α-cristobalite SiO2(101) with 4.9 single silanols per nm², reaction O-SiMe2(NMe2)* + N2H4 → O-SiMe2(NHNH2)* + HNMe2 (co-reactant's ligand exchange; following O-H* + SiMe2(NMe2)2 → O-SiMe2(NMe2)* + HNMe2; the grafted Si is bonded to one O of the surface), 1.63 nm² cell
functional: transition-state theory on HSE06-D3(BJ)//r2SCAN+rVV10
remark: r2SCAN+rVV10 missed its lab check on barriers; a higher saddle may lie on the way
lg(k/s⁻¹), adsorbed state → TS, at 100 °C: -5.9
lg(k/s⁻¹), adsorbed state → TS, at 200 °C: -2.1
lg(k/s⁻¹), adsorbed state → TS, at 300 °C: 0.4
lg(k/s⁻¹), adsorbed state → TS, at 400 °C: 2.2

P + Ru system (two neutral atoms in free space), lowest-lying state found, measured from the free-atom dissociation limit
functional: scalar-relativistic PBE0
remark: not checked against measurements
pair interaction energy at an interatomic distance of 0.5 Å: 1222.5 eV
pair interaction energy at an interatomic distance of 0.6 Å: 700.3 eV
pair interaction energy at an interatomic distance of 0.7 Å: 425.7 eV
pair interaction energy at an interatomic distance of 0.8 Å: 265.3 eV
pair interaction energy at an interatomic distance of 0.9 Å: 164.4 eV
pair interaction energy at an interatomic distance of 1 Å: 99.69 eV

the aqueous cleavage of the Ge-Si bond of Ge(SiH3)F2-SiH3 (a cluster model of SiGe) by F⁻, 3 further explicit waters, etchant at 1 mol/L, associative path
functional: ωB97M-V/SMD//B3LYP-D4
remark: this method missed its lab check
G_rel of the reactant complex (RC) at 25 °C, with the infinitely separated reactants set to zero: 24.4 kJ mol⁻¹
ΔG of TS1 for Ge-F bond formation at 25 °C with respect to the separate reactants: 36.1 kJ mol⁻¹
Gibbs energy change from the separated reactants to the first intermediate (adduct) at 25 °C: 5.7 kJ mol⁻¹
Gibbs free energy of TS2 (Ge–O bond formation) relative to the separated reactants at 25 °C: 63.4 kJ mol⁻¹
Gibbs free energy of the second intermediate (adduct) relative to the separated reactants at 25 °C: 60.2 kJ mol⁻¹
ΔG(separated reactants → Ge-Si cleavage TS3) at 25 °C: 131.4 kJ mol⁻¹

gaseous CoCl2(SMe2), name: dichloro(dimethyl sulfide)cobalt
functional: PBE0-D3(BJ)//ωB97X-D3(BJ)
remark: not checked against measurements
vertical ionization potential: 8.97 eV
EA_v: 1.53 eV
AEA: 1.64 eV
vertical detachment energy of the anion: 1.78 eV

diamond cubic Si [Fd-3m], interstitial Ti, in its lowest form at each charge
functional: DD-r2SCAN
Ω_rel at q = 0: 5.8 Å³
strain derivative of the formation energy in charge state 0 under tensile biaxial strain in the (001) plane: -46 meV/%
rate of change of the formation energy with uniaxial-stress tensile strain along [110], q = 0, lowest value over orientations: -23 meV/%
strain sensitivity of the defect formation energy under [110] uniaxial tensile stress, signed maximum over orientations (q = 0): -20 meV/%

the gas-phase dissociative ionization e⁻ + GaMe(iPr) → GaMe + iPr⁺ + 2 e⁻
functional: PBE0-D3(BJ)//ωB97X-D3(BJ)
remark: not checked against measurements
thermochemical onset at 0 K: 8.40 eV

polar orthorhombic (Pca21) Hf0.5Zr0.5O2 with Y on 12.5% of the cation sites and Nb on 12.5% of the cation sites, stress-free, one quasi-random Hf12Zr12Y4Nb4O64 cell, lowest unconstrained path found for polarization reversal in 32 formula units
functional: r2SCAN
remark: not checked against measurements
switching barrier E_b: 16.9 meV per formula unit

initially bare Cu(111), after adsorbing 18.2 F per nm², 0.66 nm² cell
functional: r2SCAN+rVV10
remark: a rebuilt layer, which a real surface needn't reach; from a provisional projection
mean Cu–Cu back-bond ICOHP before modification (intact bonds, lifted surface Cu bonded to 5 added F): -0.91 eV
average ICOHP per intact back bond to Cu on the modified surface (raised surface Cu coordinated by 5 added F): -0.04 eV

a free-standing (100) film of 4 cation layers cut from tetragonal (P42/nmc) ZrO2, indexed on a 3.6 × 3.6 × 5.2 Å cell, bare
functional: HSE06 on r2SCAN+rVV10 geometries
remark: not checked against measurements; the film left that phase as it relaxed, and what it became depends on the search
slab energy in excess of the bulk crystal divided by the total area of both surfaces: 1.074 J m⁻²
energy difference E − E_m (m: bulk monoclinic P21/c phase): 722.1 meV per cation
abs. face-to-face vacuum-level offset: 0.00 eV

3C-SiC (F-43m) with As on 1.56% of the Si sites (7.6×10²⁰ cm⁻³), periodic array of neutral dopants, at the undoped r2SCAN lattice, no spin-orbit coupling
functional: LAK on r2SCAN geometries
remark: not checked against measurements
host-core-aligned shift of the valence band maximum (VBM) with doping: -0.024 eV
remaining spectral weight at the top of the valence band: 99 %
As share of the VB edge: 0.2 %
shift of the conduction band minimum on doping, referenced to the host atomic cores: -0.053 eV
CBM spectral weight: 100 %
As character of the CBM: 2.2 %

elementary step CCHCHCC* + * → CHCHCC* + C* on Mo(111)
functional: r2SCAN+rVV10//rev-vdW-DF2
remark: the same calculation in rev-vdW-DF2 missed its lab check; a much lower path may exist
forward barrier E_a,fwd, referenced to the adsorbed reactant: 1.22 eV

amorphous In-Ga-Zn-O (In:Ga:Zn = 4:2:3), Ga atom (bonded to 5 O at 1.86 to 2.13 Å), quenched, defect-free, sample ID 3
functional: r2SCAN with semicore states
remark: such values missed their lab check; a learned potential made the glass
C_Q (e²qQ/h) of ⁷¹Ga: 16.1 MHz

dissociation of adsorbed CH3OH into adsorbed CH3O and H on Ru(0001) at an EtCp precoverage of 1.9 nm⁻², slab cell with a surface area of 1.59 nm²
functional: RPBE//rev-vdW-DF2
forward barrier E_a,fwd, referenced to the adsorbed reactant: 1.12 eV
E_a,rev (from separately adsorbed products): 1.38 eV

gas-phase dissociation B(SiMe3)Cl2 → BCl2 + SiMe3
functional: ωB97M-V//ωB97X-D3(BJ)
remark: not checked against measurements
bond strength (BDE, 0 K): 3.95 eV

gas-phase reaction Mo(O)HF2 → MoOF + HF
functional: ωB97M-V//PBE0-D3(BJ)
remark: not checked against measurements
enthalpy change of the reaction at 298 K: 231.5 kJ mol⁻¹
ΔG_r at 298 K and 1 bar: 189 kJ mol⁻¹
ΔG_r at 500 K and 1 bar: 161 kJ mol⁻¹
ΔG_r at 700 K and 1 bar: 133 kJ mol⁻¹

SiGe (F-43m) at a substitutional Sb doping level of 3.7×10²⁰ cm⁻³ (Si-site dopant fraction x = 1.56%), ordered alloy, periodically repeated neutral dopants, lattice constants fixed at the undoped r2SCAN values, no SOC
functional: TASK on r2SCAN geometries
remark: not checked against measurements
energy of the L-point electron valley measured from the conduction-band edge, without doping: 0.541 eV
doping-induced shift of the L valley relative to the conduction band edge: -0.004 eV